crystal & space group & system & method & remark & result \\
\hline
bixbyite In2O3 & - & selenium incorporated on the oxygen sublattice, net spin 1 μB at charge +3 and 0 μB at charge +2, in a metastable form at charge +2 & HISS & it has rearranged away from the named sites; one charge is never the lowest (negative U); such values missed their lab check & vertical luminescence energy for conduction-band electron capture, initial defect charge +3 0.63 eV; vertical photoionization energy for electron emission from charge state +2 3.26 eV \\
4H-SiC & P63mc & Zn on Si's site, on the hexagonal site of Si, net spin 3 μB at charge +1 and 2 μB at charge 0 & HSE06 & the spin is unsure; such energies were too low in their lab check & vertical luminescence energy for conduction-band electron capture, initial defect charge +1 2.60 eV; E_abs for hole photoemission to the valence band from q = +1 (vertical) 0.54 eV \\
α-quartz SiO2 & - & carbon incorporated on the oxygen sublattice complexed with a copper interstitial defect, net spin 1 μB at charge -2 and 0 μB at charge -3, in a metastable form at charge -2 & DD-r2SCAN & one charge is never the lowest (negative U); an unsure charge correction; such values missed their lab check & vertical luminescence energy for conduction-band electron capture, initial defect charge -2 1.63 eV; vertical photoionization energy for electron emission from charge state -3 4.17 eV; photon energy of vertical emission on hole capture at charge -3, if radiative 6.41 eV; E_abs for hole photoemission to the valence band from q = -2 (vertical) 8.95 eV \\
beta-Ga2O3 & C2/m & vacancy of Ga next to interstitial H, on the Ga site with 4 O neighbours at a mean 1.84 Å, net spin 1 μB at charge -1 and 0 μB at charge -2, in a metastable form at charge -2 & HISS & the host also self-traps holes; such values missed their lab check & photon energy of vertical emission on hole capture at charge -2, if radiative 1.51 eV; E_abs for hole photoemission to the valence band from q = -1 (vertical) 4.34 eV \\
monoclinic HfO2 & P2_1/c & niobium incorporated on the hafnium sublattice complexed with silicon incorporated on the hafnium sublattice, net spin 1 μB at charge +2 and 0 μB at charge +1 & HSE06 & the same atoms are lower as another defect; such energies were too low in their lab check & vertical luminescence energy for conduction-band electron capture, initial defect charge +2 3.70 eV \\
HfZrO4 & Pc & gallium incorporated on the hafnium sublattice complexed with a missing oxygen atom, on the O site with 2 Hf + 1 Zr neighbours at a mean 2.11 Å, net spin 1 μB at charge +2 and 0 μB at charge +1 & DD-r2SCAN & such values missed their lab check & vertical luminescence energy for conduction-band electron capture, initial defect charge +2 3.89 eV \\
beta-Si3N4 & P63/m & vacancy of Si next to interstitial H, net spin 0 μB at charge -1 and 1 μB at charge -2, in a metastable form at charge -1 & HSE06 & a lower electronic state was found; one charge is never the lowest (negative U); such energies were too low in their lab check & vertical luminescence energy for conduction-band electron capture, initial defect charge -1 4.68 eV; vertical photoionization energy for electron emission from charge state -2 5.51 eV; photon energy of vertical emission on hole capture at charge -2, if radiative 0.26 eV; E_abs for hole photoemission to the valence band from q = -1 (vertical) 1.08 eV \\
hexagonal La2O3 & - & germanium incorporated on the lanthanum sublattice, net spin 0 μB at charge -1 and 1 μB at charge -2 & DD-r2SCAN & one charge is never the lowest (negative U); the host also self-traps holes; such values missed their lab check & photon energy of vertical emission on hole capture at charge -2, if radiative 3.20 eV \\
diamond cubic Si & Fd-3m & substitutional germanium dopant complexed with a substitutional platinum dopant, net spin 0 μB at charge 0 and 1 μB at charge -1 & HISS & the spin is unsure; the pair isn't bound at some charges; such values missed their lab check & vertical luminescence energy for conduction-band electron capture, initial defect charge 0 0.19 eV; vertical photoionization energy for electron emission from charge state -1 0.49 eV; photon energy of vertical emission on hole capture at charge -1, if radiative 0.93 eV; E_abs for hole photoemission to the valence band from q = 0 (vertical) 1.23 eV \\
rutile GeO2 & P4_2/mnm & iron incorporated on the germanium sublattice, net spin 4 μB at charge 0 and 5 μB at charge -1, in a metastable form at charge 0 & DD-r2SCAN & such values missed their lab check & vertical luminescence energy for conduction-band electron capture, initial defect charge 0 2.65 eV; vertical photoionization energy for electron emission from charge state -1 4.71 eV; photon energy of vertical emission on hole capture at charge -1, if radiative 0.29 eV; E_abs for hole photoemission to the valence band from q = 0 (vertical) 2.35 eV \\
rhombohedral perovskite LaAlO3 & - & missing aluminum atom, net spin 2 μB at charge +1 and 1 μB at charge 0, in a metastable form at charge 0 & DD-r2SCAN & the same atoms are lower as another defect; such values missed their lab check & vertical luminescence energy for conduction-band electron capture, initial defect charge +1 3.45 eV; vertical photoionization energy for electron emission from charge state 0 6.17 eV; photon energy of vertical emission on hole capture at charge 0, if radiative 0.08 eV; E_abs for hole photoemission to the valence band from q = +1 (vertical) 2.80 eV \\
zinc-blende SiGe & - & boron incorporated on the germanium sublattice complexed with a missing germanium atom, an ordered alloy, net spin 0 μB at charge -1 and 1 μB at charge -2, in a metastable form at charge -1 & HSE06 & the same atoms are lower as another defect; the spin is unsure; the pair isn't bound at some charges; such energies were too low in their lab check & vertical luminescence energy for conduction-band electron capture, initial defect charge -1 0.27 eV; vertical photoionization energy for electron emission from charge state -2 0.63 eV; photon energy of vertical emission on hole capture at charge -2, if radiative 0.47 eV; E_abs for hole photoemission to the valence band from q = -1 (vertical) 0.82 eV \\